Computed values

| crystal | case | method | remark | isotropic ²⁷Al hyperfine coupling a [MHz] | axial ²⁷Al hyperfine coupling b (A∥ = a + 2b) [MHz] |
|---|---|---|---|---|---|
| alpha-Al₂O₃ | Hf_{Al}-N_{O} pair, charge +1, spin 1/2, about C1 symmetry, nucleus: Al with 5 O at 1.81 to 2.04 Å and 1 N at 1.93 Å, 1.93 Å from the atom with the most spin | PBEsol on HSE06 geometries | the isotropic part lacks core polarization | -20.5 | 1.15 |
| wurtzite AlN | Mg_{Al}-V_{N} pair, charge +1, spin 1/2, about Cs symmetry, nucleus: Al with 4 N at 1.86 to 1.92 Å, 2.97 Å from the atom with the most spin, mean of 2 alike | HSE06 hybrid DFT | rough, as it's sensitive to the k-mesh; the isotropic part lacks core polarization | 9.06 | 0.64 |